Q: What does r2SCAN on HSE06 geometries give for Y on Hf's site next to interstitial Cu in monoclinic HfO2 [P21/c] (charge -1, spin 1/2, about C1 symmetry, nucleus: O with 4 Hf at 2.10 to 2.32 Å and 1 Cu at 2.19 Å, 2.19 Å from the atom with the most spin) (remark: this charge is never the stable one; in a test radical the isotropic part was over 25% off the all-electron value)?
A: The isotropic ¹⁷O hyperfine coupling a is -59.3 MHz and the axial ¹⁷O hyperfine coupling b (A∥ = a + 2b) is -10.7 MHz.

Q: What does DD-PBE0 on HSE06 geometries give for a pair made of yttrium incorporated on the aluminum sublattice and an oxygen interstitial (Y$_{\mathrm{Al}}$–O$_{\mathrm{i}}$) in corundum (aluminum oxide) (charge +2, spin 1, about C1 symmetry, nucleus: O with 3 Al at 1.80 to 1.89 Å and 1 Y at 2.21 Å, 2.16 Å from the atom with the most spin)?
A: The isotropic ¹⁷O hyperfine coupling a is -27.0 MHz, the axial ¹⁷O hyperfine coupling b (A∥ = a + 2b) is -18.1 MHz, the quadrupole coupling eQVzz/h of ¹⁷O is 2.97 MHz and the net spin on the atom (in its Voronoi cell) is 0.207 electrons.

Q: What does PBEsol on HSE06 geometries give for a pair made of carbon incorporated on the oxygen sublattice and magnesium incorporated on the zirconium sublattice (C$_{\mathrm{O}}$–Mg$_{\mathrm{Zr}}$) in m-zirconium dioxide (charge 0, spin 1, on the O site with 3 Zr at a mean 2.09 Å, about C1 symmetry, nucleus: O with 1 C at 1.32 Å, 1 Mg at 2.16 Å and 2 Zr at 2.21 to 2.75 Å, 1.32 Å from the atom with the most spin)?
A: The isotropic ¹⁷O hyperfine coupling a is -4.04 MHz, the axial ¹⁷O hyperfine coupling b (A∥ = a + 2b) is 11.8 MHz, the quadrupole coupling eQVzz/h of ¹⁷O is -4.90 MHz and the net spin on the atom (in its Voronoi cell) is 0.287 electrons.